First-principles data

Zr_Zn-doped MgZnO2 (Pmc21) at 12.5% site fraction, 2.6×10²¹ Zr/cm³, chemically ordered alloy, periodic neutral impurities, r2SCAN lattice of the undoped host, spin-orbit coupling neglected by LAK on r²SCAN geometries (remark: not checked against measurements; the host is distorted throughout the cell; the valence band edge is ill-defined) -> shift on doping of the lowest level into which the valence band edge splits -0.483 eV, spectral weight of the lowest level into which the valence band edge splits 12 %, shift on doping of the second-lowest level into which the valence band edge splits -0.066 eV, spectral weight of the second-lowest level into which the valence band edge splits 45 %
4H-SiC (space group P6₃mc) in which Tl replaces 2.78% of the Si atoms (1.3×10²¹ cm⁻³), neutral dopants periodically arranged on hexagonal sites (4 C neighbors, symmetry 3m), undoped lattice constants from r2SCAN, SOC omitted by r2SCAN (remark: not checked against measurements; another form is close in energy, and other methods may prefer it; the valence band edge is ill-defined) -> shift on doping of the lowest level into which the valence band edge splits (majority spin) -0.260 eV, spectral weight of the lowest level into which the valence band edge splits (majority spin) 44 %, shift on doping of the second-lowest level into which the valence band edge splits (majority spin) 0.218 eV, spectral weight of the second-lowest level into which the valence band edge splits (majority spin) 51 %
germanium-doped cubic BN (space group F-43m), 1.56% N-site substitution, 1.3×10²¹ cm⁻³, periodic doping, neutral charge state, lattice vectors held at pristine r2SCAN values, 3m symmetry at the dopant, SOC off by TASK on r²SCAN geometries (remark: not checked against measurements; another form is close in energy, and other methods may prefer it) -> shift on doping of the lowest level into which the valence band edge splits (majority spin) -0.186 eV, spectral weight of the lowest level into which the valence band edge splits (majority spin) 84 %, shift on doping of the second-lowest level into which the valence band edge splits (majority spin) 1.866 eV, spectral weight of the second-lowest level into which the valence band edge splits (majority spin) 8 %
2H-MoTe2:As (P63/mmc, [As] = 2.6×10²⁰ cm⁻³, 1% of Te sites), layered crystal in bulk form, neutral dopant superlattice, r2SCAN+rVV10 cell parameters of the undoped host, SOC excluded by LAK on r²SCAN+rVV10 geometries (remark: not checked against measurements) -> shift on doping of the lowest level into which the valence band edge splits (minority spin) -0.190 eV, spectral weight of the lowest level into which the valence band edge splits (minority spin) 23 %, shift on doping of the second-lowest level into which the valence band edge splits (minority spin) 0.106 eV, spectral weight of the second-lowest level into which the valence band edge splits (minority spin) 76 %
2H-WSe2 (P63/mmc) with C on 2.08% of the Se sites (6.7×10²⁰ cm⁻³), bulk layered crystal, periodic array of neutral dopants, at the undoped r2SCAN+rVV10 lattice, no spin-orbit coupling by TASK on r²SCAN+rVV10 geometries (remark: not checked against measurements; the valence band edge is ill-defined) -> shift on doping of the lowest level into which the valence band edge splits -0.198 eV, spectral weight of the lowest level into which the valence band edge splits 73 %, shift on doping of the second-lowest level into which the valence band edge splits 0.663 eV, spectral weight of the second-lowest level into which the valence band edge splits 22 %
Pb-doped 3C-SiC (F-43m) with 6.25% of the C sites substituted (3.0×10²¹ cm⁻³), neutral dopants on a regular lattice, r2SCAN cell of the dopant-free crystal, SOC off by r2SCAN (remark: not checked against measurements; the doped cell is a semimetal; the valence band edge is ill-defined) -> shift on doping of the lowest level into which the valence band edge splits -0.621 eV, spectral weight of the lowest level into which the valence band edge splits 60 %, shift on doping of the second-lowest level into which the valence band edge splits 1.386 eV, spectral weight of the second-lowest level into which the valence band edge splits 32 %
γ-InSe:P (R3m) with 2% of Se replaced by P (3.4 × 10^20 cm^-3), no SOC, bulk layered, periodic neutral dopants at the undoped r2SCAN+rVV10 lattice constants, 3m site beside 3 In, lower half of the layer in z by r²SCAN on r²SCAN+rVV10 geometries (remark: not checked against measurements; another form is close in energy, and other methods may prefer it) -> shift on doping of the lowest level into which the valence band edge splits -0.511 eV, spectral weight of the lowest level into which the valence band edge splits 8 %, shift on doping of the second-lowest level into which the valence band edge splits 0.090 eV, spectral weight of the second-lowest level into which the valence band edge splits 92 %
diamond (Fd-3m) with Bi on 1.56% of the C sites (2.8×10²¹ cm⁻³), periodic array of neutral dopants, at the undoped r2SCAN lattice, no spin-orbit coupling by r2SCAN (remark: not checked against measurements; its carriers are neither clearly free nor bound) -> shift on doping of the lowest level into which the valence band edge splits -1.316 eV, spectral weight of the lowest level into which the valence band edge splits 19 %, shift on doping of the second-lowest level into which the valence band edge splits 0.307 eV, spectral weight of the second-lowest level into which the valence band edge splits 75 %